DFT results

At the r2SCAN level, a neutral O vacancy (next to 5 Ba and 1 La) in Ba3LaO4 (C2/m) (32-atom cell) shows a density of states within about 0.4 eV of the Fermi energy of 0.327 states/eV per atom.
According to r2SCAN, the Sr₃SiCl₂ (010) surface (Immm, no. 71) (13.2 Å film) has a surface formation energy of 0.23 J/m2.
At the HSE06 level, a neutral H interstitial in trigonal BaSi2 (P-3m1) (27-atom cell) (remark: doubtful) shows a density of states within about 0.4 eV of the Fermi energy of 0.195 states/eV per atom.
At the LDA level, a slab cut parallel to the (100) plane of CuAsSe₂ (about 8 Å thick (on the ordered crystal's own axes), with Sb for the outermost As) shows an ionization potential (IP) of 4.86 eV.
At the HISS level, the (010) surface of La6CO5 (C2/m) (16.4 Å film) (remark: doubtful: it includes the strain energy of another functional's geometry) shows a surface formation energy of 1.07 J/m2.
According to SG4, the neutral V_S defect in BiKSSe (R3m, no. 160) (28-atom cell, from the pure elements) (remark: doubtful: it includes the strain energy of another functional's geometry) has an E_f of 2.19 eV.
According to HISS, the O_F defect (site 6 of 6) in a sheet of V₂CuF₁₂ (2.08% O) has a theoretical largest spacing between adjacent energy levels near the Fermi level of 2.902 eV, a theoretical ε(lowest unoccupied) − ε(highest occupied) of 2.902 eV, a net spin magnetization integrated over the cell of 5 μB and a maximum site-projected spin moment of 1.190 μB.
According to PET-OMat-S (machine-learned potential), D03 Ta3W (Fm-3m) has a cell volume per atom of 17.6 Å³/atom.
According to PET-OMat-S (machine-learned potential), Ag₃CdPt (Cm, no. 8) has a cell volume per atom of 17.8 Å³/atom.
According to PET-OMat-S (machine-learned potential), a neutral Ni vacancy in ScRh2NiB (P4/mmm) (30-atom cell, from the pure elements) has an E_f of 1.05 eV.
According to r2SCAN+D4, S substituting for N in KCN (Pmmn) (1 in 8) has a net spin magnetization integrated over the cell of 1 μB and a maximum site-projected spin moment of 0.358 μB.
According to EV93, Mo₂Cu₃O₉ (P-1, no. 2) (remark: doubtful: the moment doesn't fit the electron count, so bands are partly filled on this k-mesh) has a theoretical largest spacing between adjacent energy levels near the Fermi level of 1.483 eV and a theoretical ε(lowest unoccupied) − ε(highest occupied) of 0.000 eV.